DFT results

Formula & Symmetry & Functional & Mean longitudinal polar phonon [meV] \\
\hline
Y4O4Se3 & No. 38 & r2SCAN & 35 \\
CsLuS2 & R-3m & r2SCAN+rVV10 and r2SCAN & 33 \\
ordered Mg0.5Zn0.5Se & No. 115 & r2SCAN+rVV10 and r2SCAN & 35 \\
Zn3Ga2Se6 & No. 146 & r2SCAN & 28 \\
InGeSbO6 & P42nm & r2SCAN & 74 \\
InGaN2 & I-42d & r2SCAN & 79 \\
Mg2Pt3O8 & No. 166 & r2SCAN & 63 \\
silicon clathrate VIII & - & r2SCAN & 48 \\
AgCu2PS4 & Pmn21 & r2SCAN & 33 \\
ZnInAsTe & R3m & r2SCAN+rVV10 and r2SCAN & 26 \\
NdTm3S6 & No. 11 & r2SCAN & 38 \\
TlTmTe2 & No. 166 & r2SCAN+rVV10 and r2SCAN & 16 \\